First-principles data

The reaction Hf(NMe2)4 → HfC8H24N4(H)* (in which the surface's O-H bond parts, with what it took from the surface in brackets; Hf(NMe2)4 = tetrakis(dimethylamido)hafnium) at a full inhibitor layer of benzotriazole (bound by benzotriazole + OH* → C6H4N3* + H2O; 4.2 per nm²) on amorphous HfO2 with 6.7 OH per nm² (1.19 nm² cell, gas at 10 Pa) was studied in transition-state theory on rev-vdW-DF2//r2SCAN+rVV10 (remark: not checked against measurements; one patch of a glass that a learned potential made; the inhibitors move aside, over an unknown barrier; with estimated vibrations), where its Arrhenius E_a of the reaction from the adsorbed state at 250 °C equals 2.53 eV, its decadic logarithm of the rate coefficient in s⁻¹ for reaction out of the adsorbed state at 250 °C equals -14.5 and its log10 of the reaction probability per surface collision at 250 °C equals -27.7.